Simulation summary

Q: What does ωB97M-V without VV10//ωB97X-D3(BJ) give for gaseous ZrCl3Br (name: bromotrichlorozirconium)?
A: The dipole moment is 0.10 D.

Q: What does RPBE//rev-vdW-DF2 give for the reaction COOH* → COH* + O* on Ir(111) (remark: not checked against measurements)?
A: The ΔE_rxn (species adsorbed separately) is 0.35 eV.